r²SCAN+U gives LiNiPO4 [Cmcm] a calculated E_g of the Li-free host of 0.00 eV.